DFT results

Formula  Case  Functional  Remark  Core-level Ga 2p3/2 binding-energy shift (relative to the substrate's own line) [eV]
amorphous InGaZnO4 with 6.9 OH per nm²  surface Ga atom (bonded to 4 O; 1.6 Å below the adsorbate-free surface's top heavy atom) beside the adsorbed product of the step O-H* + O-GaMe2* → (O)2GaMe* + CH4 (earlier: GaMe3 binds at O-H and loses Me as CH4), coverage 0.86 per nm²  HSE06 ΔSCF on r2SCAN+rVV10 geometries  its lab check passed, but had no case like this; one small patch, and a learned potential made the glass; the surface is metastable, as it has a lower form; the product may have lower forms  0.23
bare GaN (10-10) substrate  surface Ga atom (bonded to 3 N, and to O of the adsorbate; level with the adsorbate-free surface's top heavy atom; Ga-N 1.90 to 1.93 Å, Ga-adsorbate O 1.87 Å) beside reacted acetylacetone (enol) (split into C5H7O2 (on Ga) and H (on N)), coverage 1.01 × 10¹⁴ cm⁻²  PBEsol ΔSCF on r2SCAN+rVV10 geometries  its lab check passed, but had no case like this; other products may be lower  0.64